Q: What does r2SCAN+U give for CoF6MnZn (space group P-31c, trigonal)?
A: The bulk modulus B is 98 GPa.

Q: What does r2SCAN give for In6MgSr (space group Amm2, orthorhombic)?
A: The occupation n_5s per In atom is 1.3, the occupied In 5s band center relative to the Fermi level is -5.03 eV, the occupation n_5p per In atom is 2.1 and the occupied In 5p band center relative to the Fermi level is -2.70 eV.

Task: estimate the r2SCAN result for Ni4Zr3 (space group R-3, rhombohedral).
Answer: ρ × λ (worst axis) 25.7 ×10⁻¹⁶ Ω m²

Task: estimate the r2SCAN result for Ca2Ga3Pt4Ta (space group P-4m2, tetragonal).
Answer: absorption cross section per particle volume (C_abs/V) for a small sphere immersed in water, 400 to 700 nm 19 μm²/μm³ and absorption cross section per particle volume (C_abs/V) for a small sphere immersed in water, 700 to 1350 nm 5.7 μm²/μm³

Q: What does r2SCAN give for AtLi10N3 (space group P-6m2, hexagonal)?
A: The closest Li–N contact distance is 1.97 Å and the closest Li–At contact distance is 2.99 Å.

Q: What does r2SCAN+rVV10 give for CsPdTe (space group C2/m)?
A: The ε″ (interband, 3 eV) is 3.4 and the ε″ (interband, 5 eV) is 4.8.

Q: What does r2SCAN+rVV10 give for BaPd2Bi2 (space group P21/m)?
A: The reflectivity at 450 nm is 33 %, the reflectivity at 550 nm is 38 %, the reflectivity at 633 nm is 54 % and the reflectivity at 650 nm is 55 %.

Task: estimate the r2SCAN+rVV10 result for Ca4Ag3Bi8 (space group P-4m2).
Answer: ρ × λ (worst axis) 35.1 ×10⁻¹⁶ Ω m²